Computed values

Q: What does PBE+D3(BJ) give for trigonal Ga7InSe7S in #156 (+1% uniaxial strain along [11-20])?
A: The directional harmonic mean hole mass ⟨1/mh*⟩⁻¹ is 0.214 m₀, the strain energy is 0.589 meV/atom and the uniaxial tensile stress (negative in compression) is 0.792 GPa.

Q: What does DFT (PBEsol) give for monoclinic ordered Sn0.5Si0.5O2 in #5 (+1.5% uniaxial strain along [010]) (remark: doubtful)?
A: The directional harmonic mean hole mass ⟨1/mh*⟩⁻¹ is 6.830 m₀.

Q: What does DFT (PBE) give for hexagonal Nb2SrBa3O9 in #194 (at 2 GPa)?
A: The directional harmonic mean hole mass ⟨1/mh*⟩⁻¹ is 2.366 m₀.

Task: estimate the DFT (PBE) result for rhombohedral Ga3LaB4O12 in #155 (remark: doubtful).
Answer: directional harmonic mean hole mass ⟨1/mh*⟩⁻¹ 3.323 m₀

Task: estimate the DFT (PBEsol) result for trigonal Zn2HgS3 in #156 (+0.5% biaxial strain in the (0001) plane).
Answer: directional harmonic mean hole mass ⟨1/mh*⟩⁻¹ 0.298 m₀, strain energy 0.309 meV/atom and ⟨σ∥⟩ (tension positive) 0.576 GPa

Task: estimate the DFT (PBE) result for monoclinic LuLaO3 in #11 (remark: doubtful).
Answer: directional harmonic mean hole mass ⟨1/mh*⟩⁻¹ 3.836 m₀

Task: estimate the DFT (PBEsol) result for a sheet of TiBr2 (remark: doubtful: the gap is so narrow that the bands may be inverted).
Answer: directional harmonic mean hole mass ⟨1/mh*⟩⁻¹ 1.595 m₀

Task: estimate the DFT (PBE) result for HfZrSi2O8 in I-4m2.
Answer: directional harmonic mean hole mass ⟨1/mh*⟩⁻¹ 2.371 m₀

Q: What does DFT (PBEsol) give for HgZn4S3Se2 in R3m?
A: The directional harmonic mean hole mass ⟨1/mh*⟩⁻¹ is 0.318 m₀.

Task: estimate the r2SCAN meta-GGA result for tetragonal Sc2CdTe4 in #82 (-4.5% uniaxial strain along [001]).
Answer: directional harmonic mean hole mass ⟨1/mh*⟩⁻¹ 1.784 m₀, strain energy 2.867 meV/atom and uniaxial tensile stress (negative in compression) -0.478 GPa

Q: What does DFT-LDA give for trigonal BiI3 in #162?
A: The directional harmonic mean hole mass ⟨1/mh*⟩⁻¹ is 1.252 m₀.

Task: estimate the DFT (PBEsol) result for tetragonal SnTiPb2O6 in #99.
Answer: directional harmonic mean hole mass ⟨1/mh*⟩⁻¹ 0.656 m₀